We ran PET-MAD-S 1.6 (machine-learned potential) on the (001) surface of TaW3Mo8 (Immm) (9.4 Å film) and found that its surface energy per unit area is 3.46 J m-2.
We ran optPBE-vdW on the neutral strontium self-interstitial (Sr_i) in tetragonal Cu3O4Sr (P4/mmm) (simulation box of 32 atoms) and found that its N(E) within ~0.4 eV of EF is 0.363 states/eV per atom, its spin polarization ratio near the Fermi energy is 6.92 %, its net spin magnetization integrated over the cell is 1.829 μ_B and its largest atomic spin magnetic moment is 0.413 μ_B.
We ran PBEsol on W substituting for Mo (site 2 of 4) in Mo2Ru3Co2 (P3m1) (25% W) and found that its N(E) within ~0.4 eV of EF is 1.053 states/eV per atom, its spin polarization ratio near the Fermi energy is -7.14 % and its largest atomic spin magnetic moment is 1.564 μ_B.
When a two-dimensional crystal of rhombohedral SbTe2Ti2 (R-3m) (1L) is calculated with HSE06+D3(BJ) (remark: doubtful: it includes the strain energy of another functional's geometry), the ΔHf is -0.50 eV atom⁻¹.